First-principles data

| crystal | space group | method | electronic density of states near the Fermi level (within about 0.2 eV) [states/eV per atom] | average Fermi velocity [10⁵ m/s] | G_H [GPa] | isotropic Young's modulus in the Voigt–Reuss–Hill (VRH) scheme [GPa] | elastic constant C11 [GPa] | elastic constant C12 [GPa] |
|---|---|---|---|---|---|---|---|---|
| Ta2Nb | No. 139 | BEEF-vdW | 1.438 | 4.790 | 56.81 | 154.8 | 261.4 | 146.7 |